| Crystal | Case | Theory | Remark | Δ_rH(298 K) [eV] |
|---|---|---|---|---|
| reaction MoCp2Cl2(g) + 6 H2(g) → Mo(s) + 5 C2H4(g) + 2 HCl(g) | - | CCSD(T) with measured sublimation enthalpies | - | 0.64 |
| reaction 5 MoO2Cl2(g) + 31/2 SiH3N(CH3)2(g) → Mo5Si3(s) + 5/2 SiCl4(g) + 31/2 CH3NCH2(g) + 10 SiO(g) + 31 H2(g) | - | CCSD(T) with measured sublimation enthalpies and rev-vdW-DF2's formation energy of the solid | - | 18.56 |
| reaction Sc(MeCp)3(g) + SiH3CH3(g) → ScSi(s) + 3 cyclo[C(CH2)CHCHCHCH](g) + 5/2 H2(g) + CH4(g) | - | CCSD(T) with measured sublimation enthalpies and rev-vdW-DF2's formation energy of the solid | - | 5.06 |
| reaction Ni(EtCp)2(g) + 2 SiH3N(CH3)2(g) → NiSi2(s) + 2 cyclo[C(CHCH3)CHCHCHCH](g) + 2/7 cyclo[C(CCH2)CHCHCHCH](g) + 2 HCN(g) + 57/7 H2(g) | - | ωB97M-V with measured sublimation enthalpies and rev-vdW-DF2's formation energy of the solid | this method missed its lab check | 5.46 |
| reaction 3 WOF4(g) + 3 CO(g) → W(s) + 2 WF6(g) + 3 CO2(g) | - | CCSD(T) with measured sublimation enthalpies | - | -0.20 |
| the reaction Co(iPr-amd)2(g) + 5 SiH2Cl2(g) → CoSi2(s) + 3 SiCl2(g) + 6 C2H2(g) + 4 HCN(g) + 12 H2(g) + 4 HCl(g) | iPr-amd: N,N'-diisopropylacetamidinate | ωB97M-V with measured sublimation enthalpies and rev-vdW-DF2's formation energy of the solid | this method missed its lab check | 27.92 |
| reaction Pt(MeCp)(CH3)3(g) + 9 H2O(g) → Pt(s) + 9 CO(g) + 17 H2(g) | - | CCSD(T) with measured sublimation enthalpies | - | 10.24 |
| reaction MoO2Br2(g) + 3 SiCl4(g) + 8 H2(g) → MoSi2(s) + SiBr2(g) + 12 HCl(g) + 2 H2O(g) | - | CCSD(T) with measured sublimation enthalpies and rev-vdW-DF2's formation energy of the solid | - | 6.91 |